Calculated properties

At the r2SCAN+rVV10 level, CsICl2 [R-3m] shows a Debye mean of the sound speeds of 1.62 km/s, a highest sound speed in any direction of 3.12 km/s, a lowest sound speed in any direction of 1.17 km/s, an acoustic impedance of a polycrystal of 10.5 MRayl and a least lattice thermal conductivity at 300 K by Cahill's model of 0.29 W/(m K). According to r2SCAN linear response, LaAc3Fe4O12 [Pm] has a magnon bandwidth by linear response of 109 meV, a Curie-Weiss temperature by linear response of -864 K and a magnon speed by linear response of 39.2 km/s. According to DD-RSH-CAM with spin-orbit coupling, monoclinic silver antimony disulfide [No. 15] has a computed band gap of 2.08 eV. Measurements on it find a band gap of 1.7 eV (miargyrite). At the HSE level, AuK6O2I [No. 225] shows a computed least direct gap of 2.47 eV.